Calculated properties

Sn$_{2}$CGe (P6$_{3}$mc), (10$\bar{1}$0)-plane biaxial strain: -1.2% by PBEsol → electronic DOS in a window of about ±0.2 eV centered on the Fermi energy 0.209 states/eV per atom, strain energy E$_{s}$ 2.938 meV atom⁻¹, avg. in-plane stress (+ = tension) -1.822 GPa
GeNb3C3Sn (Pmm2), +1% biaxial strain in the (001) plane by r2SCAN-L → electronic DOS in a window of about ±0.2 eV centered on the Fermi energy 0.501 states/eV per atom
titanium molybdenum germanide TiMoGe$_{4}$ (F222) by r2SCAN → electronic DOS in a window of about ±0.2 eV centered on the Fermi energy 0.411 states/eV per atom, Drude plasma energy ħω_p averaged over directions 3.025 eV, (ρλ)_avg over directions 22.46 10⁻¹⁶ Ω m²
barium copper germanide BaCuGe$_{2}$ (R$\bar{3}$m), at the lattice parameters of BaPdGe$_{2}$ by HSE06 (remark: doubtful: the average over energy may be far from the value at the Fermi level itself, and can even change the other way) → electronic DOS in a window of about ±0.2 eV centered on the Fermi energy 0.416 states/eV per atom
La2Y2PSbBi2 (P2/m), +2.4% biaxial strain in the (100) plane by HSE06 → electronic DOS in a window of about ±0.2 eV centered on the Fermi energy 0.092 states/eV per atom, strain energy E$_{s}$ 10.75 meV atom⁻¹, avg. in-plane stress (+ = tension) 2.241 GPa
Y-Au-Li compound Y$_{4}$Au$_{3}$Li (P4/mmm), (001)-plane biaxial strain: -1.2% by r2SCAN → electronic DOS in a window of about ±0.2 eV centered on the Fermi energy 0.566 states/eV per atom, strain energy E$_{s}$ 2.469 meV atom⁻¹, avg. in-plane stress (+ = tension) -1.517 GPa
La$_{3}$SeS$_{2}$ (P$\bar{3}$m1), at the lattice parameters of Y$_{3}$SeS$_{2}$ by HISS → electronic DOS in a window of about ±0.2 eV centered on the Fermi energy 0.377 states/eV per atom
Sr-Ti-Pt-In compound SrTiPt$_{2}$In (I$\bar{4}$m2), at the lattice parameters of SrTiPt$_{2}$Al by WC → electronic DOS in a window of about ±0.2 eV centered on the Fermi energy 1.006 states/eV per atom
Hf7Ir (I4/mmm) by SG4 → electronic DOS in a window of about ±0.2 eV centered on the Fermi energy 1.215 states/eV per atom
Mg-Sc-Pt compound MgSc$_{2}$Pt$_{2}$ (Immm) by AM05 → electronic DOS in a window of about ±0.2 eV centered on the Fermi energy 0.729 states/eV per atom
Gd-Ir-Ga compound GdIr$_{2}$Ga$_{2}$ (I4/mmm), ε_[001] = -2%, uniaxial by r2SCAN → electronic DOS in a window of about ±0.2 eV centered on the Fermi energy 0.432 states/eV per atom, spin polarisation in the vicinity of the Fermi level -14.87 %, highest spin moment of any atom 7.160 Bohr magnetons, strain energy E$_{s}$ 3.610 meV atom⁻¹, uniaxial stress σ (positive in tension) -3.243 GPa
full-Heusler VMn$_{2}$Si, 7.5 GPa by r2SCAN+SOC → electronic DOS in a window of about ±0.2 eV centered on the Fermi energy 0.739 states/eV per atom